Q: What does PET-OMat-S (machine-learned potential) give for the tetragonal CaMn<sub>2</sub>Pb<sub>2</sub>(100) surface (I4/mmm) (6.8 Å film) (remark: not the ground state)?
A: The surface energy per unit area is 0.68 J/m2.

Task: estimate the LDA result for the (110) surface of anatase TiO2 (I41/amd) (4.0 Å film).
Answer: mean distance to the closest neighbouring atom 1.816 angstrom, extent of the slab's atomic coordinates along the surface normal 2.776 angstrom and min. internuclear distance 1.779 angstrom

Task: estimate the r2SCAN+D3(BJ)-ATM result for tetragonal KLaSn<sub>2</sub>O<sub>6</sub> (P4/mmm).
Answer: V/N 13.3 Å^3/atom

Task: estimate the LAK result for the (10-10) surface of wurtzite AlAs (P63mc) (13.8 Å film).
Answer: calculated bandgap 2.03 eV
As measured, bulk AlAs (F-43m) has a band gap of 2.16 eV (approximate).

Q: What does MACE-MPA-0+D3(BJ) (machine-learned potential) give for Cd incorporated on the Al sublattice (site 2 of 4) in trigonal Al<sub>4</sub>Se<sub>3</sub>S (P3m1) (under +3% of biaxial strain in the (0001) plane, 1 in 16)?
A: The substitutional energy is 0.93 eV.

Task: estimate the LDA result for the rhombohedral tetraaluminium tricarbide(11-20) surface (8.4 Å film).
Answer: ionization potential (IP) 4.90 eV

Task: estimate the r²SCAN result for the chalcopyrite cadmium germanium diarsenide(110) surface (6.4 Å film).
Answer: surface energy per unit area 0.59 J/m2

Task: estimate the MACE-MPA-0 (machine-learned potential) result for the (010) surface of Nb2AsP (Imm2) (8.6 Å film).
Answer: surface energy per unit area 2.15 J/m2

Task: estimate the GGA-PBEsol result for a (11-20) slab of trigonal CdSnP<sub>2</sub> (cadmium tin diphosphide) (P3m1) (6.2 Å film).
Answer: ionization potential (IP) 5.30 eV

Task: estimate the GGA-PBE result for the trigonal GaAl<sub>2</sub>SbAs<sub>2</sub>(11-20) surface (P3m1) (4.2 Å film).
Answer: calculated direct band gap 1.707 eV

Q: What does LDA give for a neutral Sn antisite on the Te site in rhombohedral SnTe (stannous telluride) (R-3m) (under +0.75% of biaxial strain in the (0001) plane, 32-atom cell, Te-rich)?
A: The E<sub>form</sub> is 1.80 eV.

Q: What does GGA-PBE give for cubic Mg<sub>3</sub>CdO<sub>4</sub> (Pm-3m)?
A: The bulk elastic modulus is 143 GPa.